Simulation summary

hybrid DFT (HSE06) run on KSeO₂H (P2₁/m) finished: B0 = 12 GPa